First-principles data

NiGa2S4 (#12) by rVV10 → average volume per atom 20.1 A^3/atom
Cr2B (I4/mcm) by DFT-r2SCAN → E_form -0.22 eV per atom
ordered Hg2Se0.5S0.5Po (#82) by LAK → average volume per atom 35.4 A^3/atom
ordered In0.25Ga0.75As (#38) by PET-OMAD-S+D3(BJ) (machine-learned potential) → average volume per atom 23.3 A^3/atom